Calculated properties

## LiK2Rb3As2 in R-3m
HSE06 results
density: 2.942 g/cm³
mean distance to the nearest neighbour: 3.132 Å
lattice constant a: 5.869 Å
lattice constant c: 27.90 Å
mean distance from the As site to its first shell of neighbours: 2.458 Å

## HfCs2O3 in Cmce
r²SCAN results
density: 5.528 g/cm³
mean distance to the nearest neighbour: 2.290 Å
lattice constant a: 6.446 Å
lattice constant b: 12.84 Å
lattice constant c: 14.29 Å
shortest distance from Hf to another atom: 1.906 Å